{"formula": "RbKNaTiOF5", "sg": "Imm2", "xc": "r²SCAN+D3(BJ)", "ΔHf [eV atom⁻¹]": -3.3}
{"formula": "Ag4Pd4Ge", "sg": "I4/mmm", "xc": "PET-OMat-S (machine-learned potential)", "ΔHf [eV atom⁻¹]": -0.1}
{"formula": "Ag2GaInS4", "sg": "I-4", "xc": "PET-OMAD-S (machine-learned potential)", "elastic constant C44 [GPa]": 18.50, "Poisson's ratio from the Hill-averaged bulk and shear moduli": 0.388, "polycrystalline longitudinal sound velocity [km s⁻¹]": 4.154, "aggregate shear-wave velocity VS [km s⁻¹]": 1.779, "ΘD (elastic) [K]": 212.4}
{"formula": "LiRhSSe", "sg": "R3m", "xc": "DFT-PBEsol", "lowest zone-center optical phonon frequency (negative if imaginary) [1/cm]": 146.9}
{"formula": "AuHg2BSe2S2", "sg": "Pmn2_1", "xc": "SevenNet-l3i5 (machine-learned potential)", "remark": "doubtful: it relaxed to a cell whose proportions differ from the given one's by over 8%; without LO-TO splitting", "ω_max(Γ) [1/cm]": 625}
{"formula": "CaAuZn2Sn", "sg": "I4mm", "xc": "PET-MAD-S 1.6 (machine-learned potential)", "B0 [GPa]": 62}
{"formula": "Co3Si", "sg": "P6_3/mmc", "case": "+3% biaxial strain in the (10-10) plane", "xc": "HISS", "D(E) averaged from about 0.2 eV below to about 0.2 eV above EF [states/eV per atom]": 0.456, "strain-induced change in total energy [meV per atom]": 30.09, "⟨σ∥⟩ (tension positive) [GPa]": 15.43}
{"formula": "ZrMoS4", "sg": "Pmmn", "xc": "optB88-vdW", "volume per atom [Å^3/atom]": 20}
{"formula": "SiPdGe", "sg": "P-62m", "xc": "PBEsol+DMFT", "maximum PM-phase persistent d-shell moment [μ_B]": 0.010, "instantaneous d-shell moment (maximum over sites) [μ_B]": 0.752, "mass enhancement m*/m": 1.008}
{"formula": "K3NaSiCN4", "sg": "Cm", "xc": "DFT-HSE06", "computed band gap [eV]": 2.2}
{"formula": "tetragonal SnO", "case": "-2% uniaxial strain along [110]", "xc": "r²SCAN+D3(BJ)", "lowest zone-center optical phonon frequency (negative if imaginary) [1/cm]": 116.4}
{"formula": "VNbMoP3", "sg": "R3", "xc": "PET-MAD-S 1.6 (machine-learned potential)", "ΔHf [eV atom⁻¹]": -0.9}